First-principles data

RuCpEt(CO)2 adsorbed on amorphous SiO2 with 4.1 OH per nm², associative (non-dissociative) adsorption at 0.69 nm⁻² by RPBE-D3//r2SCAN+rVV10 (remark: the same calculation in r2SCAN+rVV10 missed its lab check; one small patch, and a learned potential made the glass; the surface is metastable, as it has a lower form) => adsorption energy E_ads (negative = exothermic) -0.87 eV
HF on unterminated Si(111)-(2×2) adatom/rest-atom surface, associative (non-dissociative) adsorption at 0.65 nm⁻² by rev-vdW-DF2//r2SCAN+rVV10 (remark: the same calculation in r2SCAN+rVV10 missed its lab check; at best metastable, as a reacted form is lower in r2SCAN+rVV10) => adsorption energy E_ads (negative = exothermic) -0.37 eV
Al(C2H5)2Br on Al-terminated γ-TiAl(110) by RPBE//rev-vdW-DF2 (remark: the same calculation in rev-vdW-DF2 missed its lab check; some starts fell apart, so it may be short-lived) => E_ads (negative if bound) -0.46 eV, formation energy relative to Al(s), HBr(g), CH4(g) and H2(g) 1.67 eV
adsorbed WCl6 on amorphous HfO2 at an OH coverage of 6.7 groups per nm², associative (non-dissociative) adsorption at 0.84 nm⁻² by RPBE-D3//r2SCAN+rVV10 (remark: not checked against measurements; one small patch, and a learned potential made the glass; at best metastable, as a reacted form is lower in r2SCAN+rVV10; a bond of the surface opens) => adsorption energy E_ads (negative = exothermic) -0.84 eV
Cl2/α-Al2O3(0001) adsorption system, bare surface, associative (non-dissociative) adsorption at 0.73 nm⁻² by rev-vdW-DF2//r2SCAN+rVV10 (remark: not checked against measurements; at best metastable, as a reacted form is lower in r2SCAN+rVV10) => adsorption energy E_ads (negative = exothermic) -0.64 eV
CH3CHCH2 adsorbed on Si-terminated tetragonal MoSi2(112) by rev-vdW-DF2 (remark: this method missed its lab check) => E_ads (negative if bound) -1.26 eV, ΔE_form (ref. CH4(g) and H2(g)) 1.57 eV
MgCp2 adsorbed on TiN(111), with a full layer of O in the places of the next N, and H on one O in three, coverage 1.08 per nm², intact by vdW-DF2 (remark: not checked against measurements; an idealized termination) => adsorption energy E_ads (negative = exothermic) -0.64 eV
W(NtBu)2(NMe2)2 adsorbed on bare anatase TiO2(101), coverage 0.52 per nm², intact by rev-vdW-DF2//r2SCAN+rVV10 (remark: not checked against measurements) => adsorption energy E_ads (negative = exothermic) -1.56 eV
SiCl3OC(CH3)(CHC(CH3)(O)) adsorbed on Si-terminated MnP-type RhSi(011) (axes b < a < c) by rev-vdW-DF2 (remark: this method missed its lab check; a lower, chelated state may have been missed) => E_ads (negative if bound) -2.11 eV, formation energy referenced to gas-phase CH4, H2O, SiH4, HCl and H2 0.40 eV
Hacac adsorbed on Ru/Si-terminated CsCl-type RuSi(110), Hacac: acetylacetone (enol) by rev-vdW-DF2 (remark: this method missed its lab check) => E_ads (negative if bound) -0.89 eV, E_f [CH4(g)/H2O(g)/H2(g) reference] 4.41 eV
H2 on EtCp-precovered Ru(0001) (2.5 EtCp/nm²), in-plane cell area 1.59 nm² by RPBE//rev-vdW-DF2 (remark: the same calculation in rev-vdW-DF2 missed its lab check on clean surfaces; an adsorbed state may be short-lived; only a state on top of the layer, and a chemisorbed one may have been missed) => E_ads (negative if bound) 0.04 eV
CH3OH adsorbed on the Mo(111) surface by r2SCAN+rVV10//rev-vdW-DF2 (remark: the same calculation in rev-vdW-DF2 missed its lab check) => E_ads (negative if bound) -1.03 eV, E_f [CH4(g)/H2O(g)/H2(g) reference] 0.25 eV
cyclo[CH(SiI3)CHCHCHCH] adsorbed on Ni-terminated δ-Ni2Si(100) (axes b < a < c) by r2SCAN+rVV10//rev-vdW-DF2 (remark: the same calculation in rev-vdW-DF2 missed its lab check) => E_ads (negative if bound) -2.97 eV, ΔE_form (ref. HI(g), SiH4(g), CH4(g), H2(g)) 1.53 eV
B2H6 adsorbed on β-Si3N4(0001) with 6.0 F and 6.0 NH per nm², coverage 0.67 per nm², intact by r2SCAN+rVV10 (remark: not checked against measurements) => adsorption energy E_ads (negative = exothermic) -0.29 eV
EtOH adsorbed on bare Ge(100), with buckled dimers (p(2×2)), associative (non-dissociative) adsorption at 0.78 nm⁻² by ωB97M-V//r2SCAN+rVV10 (remark: the same calculation in r2SCAN+rVV10 missed its lab check) => adsorption energy E_ads (negative = exothermic) -1.06 eV
EtSH adsorbed on 4H-SiC(0001), with one OH on each top Si atom, coverage 1.02 per nm², intact by rev-vdW-DF2//r2SCAN+rVV10 (remark: not checked against measurements; an idealized termination) => adsorption energy E_ads (negative = exothermic) -0.33 eV
AlH2I adsorbed on Al/Sc-terminated Al3Sc(111) by optB88-vdW//rev-vdW-DF2 (remark: the same calculation in rev-vdW-DF2 missed its lab check; some starts fell apart, so it may be short-lived) => E_ads (negative if bound) -1.87 eV, reaction energy of formation from solid aluminum, gaseous HI and gaseous H2 -2.12 eV
MeNH2 adsorbed on bare CoSi2(111), ending in a Si-Co-Si trilayer, associative (non-dissociative) adsorption at 0.91 nm⁻² by r2SCAN+rVV10 (remark: not checked against measurements) => adsorption energy E_ads (negative = exothermic) -1.48 eV
MoOI2 adsorbed on Si-terminated Mo3Si(110) by optB88-vdW//rev-vdW-DF2 (remark: the same calculation in rev-vdW-DF2 missed its lab check) => E_ads (negative if bound) -4.61 eV, formation energy relative to Mo(s), HI(g), H2O(g) and H2(g) -3.96 eV
Hacac adsorbed on Al/Ir-terminated IrAl(110), Hacac: acetylacetone (enol) by optB88-vdW//rev-vdW-DF2 (remark: the same calculation in rev-vdW-DF2 missed its lab check) => E_ads (negative if bound) -1.54 eV, E_f [CH4(g)/H2O(g)/H2(g) reference] 3.69 eV
SiO adsorbed on Si-terminated t-WSi2(112) by RPBE//rev-vdW-DF2 (remark: the same calculation in rev-vdW-DF2 missed its lab check) => E_ads (negative if bound) -1.97 eV, E_f [H2O(g)/SiH4(g)/H2(g) reference] -0.62 eV
CH3C(CH3)NH surface species on a TaSi2(10-12) slab with silicon termination by optB88-vdW//rev-vdW-DF2 (remark: the same calculation in rev-vdW-DF2 missed its lab check) => E_ads (negative if bound) -1.79 eV, E_f [CH4(g)/NH3(g)/H2(g) reference] 1.30 eV
SiMe3(NMe2) adsorbed on bare AlN(10-10), associative (non-dissociative) adsorption at 1.08 nm⁻² by HSE06-D3//r2SCAN+rVV10 (remark: not checked against measurements; at best metastable, as a reacted form is lower in r2SCAN+rVV10) => adsorption energy E_ads (negative = exothermic) -2.13 eV
HfCp(NMe2)3 adsorbed on a free monolayer of h-BN, coverage 0.74 per nm², intact by r2SCAN+rVV10 (remark: not checked against measurements) => adsorption energy E_ads (negative = exothermic) -0.66 eV